Calculated properties

With r²SCAN, we obtain for rhodium vanadium oxide (RhVO4) (Cmcm) a hole effective mass along the a axis of 0.94 mₑ, a hole effective mass along the c axis of 2.1 mₑ and a mh* (∥ b) of 6.2 mₑ. Calculations on radium cobalt hydride (Ra3Co2H12) (P-3m1) with r²SCAN yield a basal-plane hole effective mass of 31 mₑ and a hole effective mass along the c axis of 49 mₑ. Calculations on iron aluminum titanium oxide (FeAlTiO5) (Cmc21) with r²SCAN+U yield a mh* (∥ b) of 2.3 mₑ, a hole effective mass along the a axis of 3.9 mₑ and a hole effective mass along the c axis of 9.3 mₑ. With r²SCAN+rVV10, we obtain for C16H10S2 (P-1) a mh* at 20° from [1−10] of 11 mₑ, a mh* (23° from a*) of 15 mₑ and a hole effective mass at 18° from the normal to the ab plane of 21 mₑ. Calculations on BaGa2O(BO3)2 (R32) with r²SCAN yield a basal-plane hole effective mass of 34 mₑ and a hole effective mass along the c axis of 12 mₑ. Calculations on barium silver fluoride (BaAg3F6) (Cmmm) with r²SCAN yield a hole effective mass along the a axis of 2.2 mₑ, a mh* (∥ b) of 23 mₑ and a hole effective mass along the c axis of 27 mₑ. Calculations on Mg2SnO4 (Pbam) with r²SCAN yield a mh* (∥ b) of 1.1 mₑ, a hole effective mass along the a axis of 2.3 mₑ and a hole effective mass along the c axis of 4.0 mₑ. Calculations on cesium thallium calcium chloride (Cs3Tl3CaCl8) (R-3m) with r²SCAN+rVV10 yield a basal-plane hole effective mass of 1.6 mₑ and a hole effective mass along the c axis of 3.5 mₑ. With r²SCAN+U, we obtain for magnesium indium vanadium oxide (MgInVO4) (P4122) a basal-plane hole effective mass of 16 mₑ and a hole effective mass along the c axis of 5.3 mₑ. Calculations on lanthanum gallium oxide (LaGaO3) (I4/mcm) with r²SCAN yield a basal-plane hole effective mass of 1.7 mₑ and a hole effective mass along the c axis of 1.0 mₑ. Calculations on Rb2LaNb2O7Cl (P4/mmm) with r²SCAN yield a basal-plane hole effective mass of 1.7 mₑ. Calculations on C14H6CuN7 (C2221) with r²SCAN+rVV10 yield a hole effective mass along the c axis of 16 mₑ and a hole effective mass along the a axis of 33 mₑ. With r²SCAN, we obtain for Sr5Ge2N6 (C2/c) a hole mass 25° off the a-axis of 0.90 mₑ, a hole effective mass at 25° from the normal to the ab plane of 3.1 mₑ and a mh* (∥ b) of 6.8 mₑ. Calculations on rubidium cobalt protactinium oxide (Rb3Co2PaO6) (C2/m) with r²SCAN+U yield a hole mass 6° off the a-axis of 2.7 mₑ, a mh* (∥ b) of 3.1 mₑ and a hole effective mass at 6° from the normal to the ab plane of 7.5 mₑ. With r²SCAN, we obtain for vesignieite (BaCu3V2O8(OH)2) (C2/m) a hole effective mass along the a axis of 3.8 mₑ and a mh* (∥ b) of 4.5 mₑ. With r²SCAN+rVV10, we obtain for Sr2CdAsP (Cmc21) a hole effective mass along the a axis of 0.22 mₑ, a mh* (∥ b) of 0.98 mₑ and a hole effective mass along the c axis of 1.5 mₑ.